Calculated properties

- BaMgPt2Sn (I-4m2): r²SCAN Sn 5p orbital occupancy per atom 3.1, Sn 5p-band center vs. EF (occupied states) -3.38 eV
- Au4GaBi5 (C2/m): r2SCAN+rVV10 Bi 6s orbital occupancy per atom 1.9, Bi 6s-band center vs. EF (occupied states) -10.98 eV, Bi 6p orbital occupancy per atom 3.1, Bi 6p-band center vs. EF (occupied states) -3.00 eV
- Pd4VTa (#47): r²SCAN Ta 5d orbital occupancy per atom 3.8, Ta 5d-band center vs. EF (occupied states) -2.83 eV, V 3d orbital occupancy per atom 3.7, V 3d-band center vs. EF (occupied states) -1.62 eV, Pd 4d orbital occupancy per atom 9.2, Pd 4d-band center vs. EF (occupied states) -3.43 eV
- Rh8NiLa3 (#166): r²SCAN La 5d orbital occupancy per atom 2.2, La 5d-band center vs. EF (occupied states) -2.51 eV, La 4f orbital occupancy per atom 0.2, La 4f-band center vs. EF (occupied states) -1.69 eV, Ni 3d orbital occupancy per atom 8.7, Ni 3d-band center vs. EF (occupied states) -1.63 eV
- olivine-type sodium lutetium germanate: r²SCAN Lu 5d orbital occupancy per atom 1.1, centroid of the occupied Lu 5d PDOS (E_VBM = 0) -2.46 eV, Lu 4f orbital occupancy per atom 14, centroid of the occupied Lu 4f PDOS (E_VBM = 0) -1.37 eV, Ge 4s orbital occupancy per atom 0.5, centroid of the occupied Ge 4s PDOS (E_VBM = 0) -6.32 eV
- PuAl4 (Imma): r²SCAN Pu 6d orbital occupancy per atom 3.2, Pu 6d-band center vs. EF (occupied states) -2.70 eV, Pu 5f orbital occupancy per atom 5.4, Pu 5f-band center vs. EF (occupied states) -0.93 eV, Al 3p orbital occupancy per atom 1.9, Al 3p-band center vs. EF (occupied states) -3.23 eV
- In2ZnMg6 (#136): r²SCAN Zn 3d orbital occupancy per atom 10, Zn 3d-band center vs. EF (occupied states) -7.53 eV, In 5s orbital occupancy per atom 1.7, In 5s-band center vs. EF (occupied states) -5.85 eV, In 5p orbital occupancy per atom 3.7, In 5p-band center vs. EF (occupied states) -2.77 eV
- IrLa5Ge2N (#36): r²SCAN La 5d orbital occupancy per atom 1.9, La 5d-band center vs. EF (occupied states) -2.26 eV, La 4f orbital occupancy per atom 0.2, La 4f-band center vs. EF (occupied states) -1.86 eV, Ir 5d orbital occupancy per atom 8.0, Ir 5d-band center vs. EF (occupied states) -2.70 eV
- Ir3Si7 (#229): r²SCAN Ir 5d orbital occupancy per atom 8.0, centroid of the occupied Ir 5d PDOS (E_VBM = 0) -4.79 eV, Si 3p orbital occupancy per atom 2.7, centroid of the occupied Si 3p PDOS (E_VBM = 0) -4.79 eV
- ScLiCs2At6 (#225): r2SCAN+rVV10 Cs 5p orbital occupancy per atom 6.0, centroid of the occupied Cs 5p PDOS (E_VBM = 0) -8.00 eV, Sc 3d orbital occupancy per atom 1.6, centroid of the occupied Sc 3d PDOS (E_VBM = 0) -2.02 eV, At 6p orbital occupancy per atom 5.5, centroid of the occupied At 6p PDOS (E_VBM = 0) -1.57 eV
- CoHf6Br15 (Im-3m): r2SCAN+rVV10 Co 3d orbital occupancy per atom 7.7, centroid of the occupied Co 3d PDOS (E_VBM = 0) -2.08 eV, Hf 5d orbital occupancy per atom 2.8, Br 4p orbital occupancy per atom 5.3, centroid of the occupied Br 4p PDOS (E_VBM = 0) -3.55 eV
- InGa3N4 (P-43m): r²SCAN In 5s orbital occupancy per atom 0.7, centroid of the occupied In 5s PDOS (E_VBM = 0) -5.78 eV, In 5p orbital occupancy per atom 1.0, centroid of the occupied In 5p PDOS (E_VBM = 0) -2.89 eV, Ga 4s orbital occupancy per atom 0.8, centroid of the occupied Ga 4s PDOS (E_VBM = 0) -7.18 eV
- In3Te2Se2 (#12): r2SCAN+rVV10 In 5s orbital occupancy per atom 1.2, In 5s-band center vs. EF (occupied states) -5.62 eV, In 5p orbital occupancy per atom 1.6, Te 5s orbital occupancy per atom 1.7, Te 5s-band center vs. EF (occupied states) -11.15 eV, Te 5p orbital occupancy per atom 4.3
- C7H17CoF3N5O6S (#4): r2SCAN+rVV10 F 2p orbital occupancy per atom 5.1, centroid of the occupied F 2p PDOS (E_VBM = 0) -6.69 eV
- KGaThBr6 (P-31c): r2SCAN+rVV10 K 3p orbital occupancy per atom 6.0, centroid of the occupied K 3p PDOS (E_VBM = 0) -12.63 eV, Ga 4s orbital occupancy per atom 2.0, centroid of the occupied Ga 4s PDOS (E_VBM = 0) -2.48 eV, Ga 4p orbital occupancy per atom 0.9, Th 6d orbital occupancy per atom 2.1
- Au2GeTe (#166): r²SCAN Au 5d orbital occupancy per atom 9.6, Au 5d-band center vs. EF (occupied states) -4.75 eV, Ge 4s orbital occupancy per atom 1.7, Ge 4s-band center vs. EF (occupied states) -8.45 eV, Ge 4p orbital occupancy per atom 2.7, Ge 4p-band center vs. EF (occupied states) -3.75 eV
- NaK2OCl (#38): r2SCAN+rVV10 K 3p orbital occupancy per atom 6.0, centroid of the occupied K 3p PDOS (E_VBM = 0) -13.49 eV, O 2p orbital occupancy per atom 5.4, centroid of the occupied O 2p PDOS (E_VBM = 0) -0.54 eV, Cl 3p orbital occupancy per atom 5.7, centroid of the occupied Cl 3p PDOS (E_VBM = 0) -3.80 eV
- V4Cr3Fe2 (P-3m1): r²SCAN V 3d orbital occupancy per atom 3.9, V 3d-band center vs. EF (occupied states) -1.97 eV, Cr 3d orbital occupancy per atom 5.2, Cr 3d-band center vs. EF (occupied states) -2.11 eV, Fe 3d orbital occupancy per atom 6.7, Fe 3d-band center vs. EF (occupied states) -2.99 eV
- IrMg2BaGe (#123): r²SCAN Ba 5p orbital occupancy per atom 6.0, Ba 5p-band center vs. EF (occupied states) -14.33 eV, Ir 5d orbital occupancy per atom 8.5, Ir 5d-band center vs. EF (occupied states) -3.31 eV, Ge 4s orbital occupancy per atom 1.6, Ge 4s-band center vs. EF (occupied states) -9.12 eV
- Mn3O5F (#12): r2SCAN+U Mn 3d orbital occupancy per atom 4.8, Mn 3d-band center vs. EF (occupied states) -4.79 eV, O 2p orbital occupancy per atom 5.0, O 2p-band center vs. EF (occupied states) -3.93 eV, F 2p orbital occupancy per atom 5.6, F 2p-band center vs. EF (occupied states) -6.13 eV
- Rh2LaSrO6 (#44): r²SCAN La 5d orbital occupancy per atom 1.2, La 5d-band center vs. EF (occupied states) -4.00 eV, La 4f orbital occupancy per atom 0.2, La 4f-band center vs. EF (occupied states) -2.92 eV, Rh 4d orbital occupancy per atom 7.1, Rh 4d-band center vs. EF (occupied states) -3.14 eV
- zinc selenate (#82): r²SCAN Zn 3d orbital occupancy per atom 9.9, centroid of the occupied Zn 3d PDOS (E_VBM = 0) -3.61 eV, Se 4p orbital occupancy per atom 1.4, centroid of the occupied Se 4p PDOS (E_VBM = 0) -5.33 eV, O 2p orbital occupancy per atom 5.0, centroid of the occupied O 2p PDOS (E_VBM = 0) -2.25 eV
- Pd3NiTi2ZrAs4 (#6): r²SCAN Pd 4d orbital occupancy per atom 9.2, Pd 4d-band center vs. EF (occupied states) -3.74 eV, As 4s orbital occupancy per atom 1.6, As 4s-band center vs. EF (occupied states) -12.11 eV, As 4p orbital occupancy per atom 3.8, As 4p-band center vs. EF (occupied states) -4.21 eV
- Sc2OI3 (#12): r2SCAN+rVV10 Sc 3d orbital occupancy per atom 1.5, centroid of the occupied Sc 3d PDOS (E_VBM = 0) -3.54 eV, O 2p orbital occupancy per atom 4.9, centroid of the occupied O 2p PDOS (E_VBM = 0) -5.93 eV, I 5p orbital occupancy per atom 5.3, centroid of the occupied I 5p PDOS (E_VBM = 0) -3.54 eV
- C13H13BrN2O2 (#4): r2SCAN+rVV10 N 2p orbital occupancy per atom 3.7, centroid of the occupied N 2p PDOS (E_VBM = 0) -3.67 eV, Br 4p orbital occupancy per atom 5.0, centroid of the occupied Br 4p PDOS (E_VBM = 0) -2.75 eV
- Ni15Fe4As (#123): r²SCAN As 4p orbital occupancy per atom 3.8, As 4p-band center vs. EF (occupied states) -5.68 eV
- Y2PmTl3S6 (#12): r2SCAN+rVV10 Tl 6s orbital occupancy per atom 1.9, centroid of the occupied Tl 6s PDOS (E_VBM = 0) -4.56 eV, Tl 6p orbital occupancy per atom 0.9, Pm 5d orbital occupancy per atom 1.8, Y 4d orbital occupancy per atom 1.7, S 3p orbital occupancy per atom 4.7
- Li2ZnBr4 (Pnma): r²SCAN Zn 3d orbital occupancy per atom 10, centroid of the occupied Zn 3d PDOS (E_VBM = 0) -5.36 eV, Br 4p orbital occupancy per atom 5.7, centroid of the occupied Br 4p PDOS (E_VBM = 0) -1.32 eV
- SnSc (#62): r²SCAN Sc 3d orbital occupancy per atom 1.9, Sc 3d-band center vs. EF (occupied states) -1.55 eV, Sn 5s orbital occupancy per atom 1.4, Sn 5s-band center vs. EF (occupied states) -7.83 eV, Sn 5p orbital occupancy per atom 3.1, Sn 5p-band center vs. EF (occupied states) -2.76 eV
- Ga3AgLa2 (#69): r²SCAN Ga 4s orbital occupancy per atom 1.1, Ga 4s-band center vs. EF (occupied states) -6.36 eV, Ga 4p orbital occupancy per atom 2.3, Ga 4p-band center vs. EF (occupied states) -1.98 eV
- C14H10O6U (C2/m): r2SCAN+rVV10 U 6d orbital occupancy per atom 1.7, centroid of the occupied U 6d PDOS (E_VBM = 0) -4.09 eV, U 5f orbital occupancy per atom 2.7, centroid of the occupied U 5f PDOS (E_VBM = 0) -2.22 eV, H 1s orbital occupancy per atom 0.7, centroid of the occupied H 1s PDOS (E_VBM = 0) -5.17 eV
- MgCaPBr (#166): r2SCAN+rVV10 P 3p orbital occupancy per atom 5.0, centroid of the occupied P 3p PDOS (E_VBM = 0) -1.46 eV, Br 4p orbital occupancy per atom 5.7, centroid of the occupied Br 4p PDOS (E_VBM = 0) -2.75 eV